DFT results

Formula  Space group  System  Theory  Result  measured
Fe4TiSi3  Im-3m  -  r2SCAN  calculated density 6.90 g/cm³; ΔE vs. competing phases 7 meV atom⁻¹; cohesive energy 5.08 eV atom⁻¹  -
RhRe3  P63/mmc  -  r2SCAN  calculated density 19.09 g/cm³; ΔE vs. competing phases -52 meV atom⁻¹; cohesive energy 7.19 eV atom⁻¹; total density of states (TDOS) at E_F 0.85 per eV per atom  -
Li3BO3  P-1  -  r2SCAN  calculated density 2.04 g/cm³; ΔE vs. competing phases 29 meV atom⁻¹; cohesive energy 5.17 eV atom⁻¹  -
CrNaS2  R3m  -  PBE  calculated density 3.18 g/cm³; ΔE vs. competing phases 15 meV atom⁻¹; cohesive energy 3.78 eV atom⁻¹  CrNaS2 (caswellsilverite, R-3m): density = 3.3 g/cm³ (calculated from cell, X-ray)
cristobalite-type PON  I212121  treated as non-magnetic  r2SCAN  calculated density 2.72 g/cm³; cohesive energy 4.96 eV atom⁻¹  -
Rb2KCrF6  Fm-3m  -  r2SCAN  calculated density 3.66 g/cm³; ΔE vs. competing phases -21 meV atom⁻¹; cohesive energy 4.26 eV atom⁻¹  -
SmSI  Pca21  -  PBE  calculated density 5.67 g/cm³; ΔE vs. competing phases 51 meV atom⁻¹  SmSI (rhombohedral, R-3m): density = 5.25 g/cm³ (direct density measurement)
Sc2Gd4O9  C2/m  -  r2SCAN  calculated density 7.14 g/cm³; ΔE vs. competing phases 34 meV atom⁻¹; cohesive energy 7.06 eV atom⁻¹  -
MoCsO2F3  Imm2  -  r²SCAN+rVV10  calculated density 4.38 g/cm³; ΔE vs. competing phases 139 meV atom⁻¹; cohesive energy 4.76 eV atom⁻¹  MoCsO2F3 (phase not stated): density = 4.19 g/cm³ (powder, direct density measurement)
SmMgAu2  Fm-3m  -  PBE  calculated density 10.83 g/cm³; ΔE vs. competing phases -26 meV atom⁻¹; total density of states (TDOS) at E_F 0.64 per eV per atom  -
cubic Fe2CuO4  Fd-3m  -  r2SCAN  calculated density 5.42 g/cm³; ΔE vs. competing phases 113 meV atom⁻¹; cohesive energy 4.82 eV atom⁻¹; total density of states (TDOS) at E_F 0.33 per eV per atom  density = 5.42 g/cm³ (cubic spinel, X-ray density)
MnNaF5  P21  -  r²SCAN+U  calculated density 3.16 g/cm³; ΔE vs. competing phases 10 meV atom⁻¹  -
Ir11Er3B4  Cmmm  -  PBE  calculated density 16.58 g/cm³; ΔE vs. competing phases 22 meV atom⁻¹; total density of states (TDOS) at E_F 0.45 per eV per atom  -
CdY2Te4  Imma  -  r²SCAN+rVV10  calculated density 5.82 g/cm³; ΔE vs. competing phases 87 meV atom⁻¹; cohesive energy 4.13 eV atom⁻¹  -
Si3B4O12  P-43m  -  PBE  calculated density 1.50 g/cm³; ΔE vs. competing phases 61 meV atom⁻¹; cohesive energy 6.51 eV atom⁻¹  -
V2TlSe2  I4/mmm  -  PBEsol  calculated density 7.71 g/cm³; total density of states (TDOS) at E_F 0.29 per eV per atom  -